Q: What does HSE06 on r2SCAN geometries give for the nearest metal to an H on metal at an O vacancy holding one H (charge +1) in amorphous InGaZnO4 (cooled at 3 K/ps) (remark: such values missed their lab check; a learned potential made the glass; some sites include a lasting rearrangement of the glass)?
A: The absolute ⁶⁷Zn C_Q (mean of 9 sites where that metal is Zn) is 23.0 MHz, the minimum magnitude of the ⁶⁷Zn quadrupolar coupling constant C_Q over 9 sites where that atom is Zn is 9.7 MHz, the largest absolute ⁶⁷Zn quadrupole coupling constant C_Q among 9 sites occupied by Zn is 31.1 MHz, the ⁶⁷Zn C_Q magnitude std. dev. (1σ, 9 Zn sites) is 6.6 MHz, the magnitude of the ⁷¹Ga quadrupole coupling constant C_Q, averaged over 10 sites where the metal is Ga is 16.9 MHz and the smallest magnitude of the ⁷¹Ga quadrupole coupling constant C_Q over 10 sites where the metal is Ga is 10.7 MHz.

Task: estimate the r2SCAN result for the nearest metal to an H on metal at an O vacancy holding one H (charge -1; with two electrons trapped on metals) in amorphous indium gallium zinc oxide with an atomic ratio of In:Ga:Zn = 5:1:3 (remark: such values missed their lab check; a learned potential made the glass; most sites may ionize in a larger cell; most sites are probably less stable than at charge +1).
Answer: absolute ⁶⁷Zn C_Q (mean of 10 sites where that metal is Zn) 14.9 MHz, minimum magnitude of the ⁶⁷Zn quadrupolar coupling constant C_Q over 10 sites where that atom is Zn 9.1 MHz, largest absolute ⁶⁷Zn quadrupole coupling constant C_Q among 10 sites occupied by Zn 20.8 MHz, ⁶⁷Zn C_Q magnitude std. dev. (1σ, 10 Zn sites) 4.3 MHz, size of the quadrupole coupling C_Q of ⁶⁷Zn, mean over the 7 sites where it's bonded to 3 O and 1 H 15.8 MHz and size of the quadrupole coupling C_Q of ⁶⁷Zn, mean over the 3 sites where it's bonded to 4 O and 1 H 12.6 MHz

Q: What does LAK on r2SCAN geometries give for a metal with a share of the trapped electrons at an O vacancy (charge 0) in amorphous In-Ga-Zn oxide (In:Ga:Zn = 3:2:1) (remark: such values missed their lab check; a learned potential made the glass)?
A: The absolute ⁶⁷Zn C_Q (mean of 5 sites where that metal is Zn) is 21.3 MHz, the minimum magnitude of the ⁶⁷Zn quadrupolar coupling constant C_Q over 5 sites where that atom is Zn is 11.6 MHz, the largest absolute ⁶⁷Zn quadrupole coupling constant C_Q among 5 sites occupied by Zn is 27.9 MHz and the ⁶⁷Zn C_Q magnitude std. dev. (1σ, 5 Zn sites) is 6.2 MHz.

Task: estimate the HSE06 on r2SCAN geometries result for the nearest metal to an H on metal at an O vacancy holding one H (charge +1) in indium zinc oxide (amorphous, 5 In per 1 Zn) (remark: such values missed their lab check; a learned potential made the glass; some sites include a lasting rearrangement of the glass).
Answer: absolute ⁶⁷Zn C_Q (mean of 7 sites where that metal is Zn) 16.7 MHz, minimum magnitude of the ⁶⁷Zn quadrupolar coupling constant C_Q over 7 sites where that atom is Zn 12.9 MHz, largest absolute ⁶⁷Zn quadrupole coupling constant C_Q among 7 sites occupied by Zn 21.0 MHz and ⁶⁷Zn C_Q magnitude std. dev. (1σ, 7 Zn sites) 3.7 MHz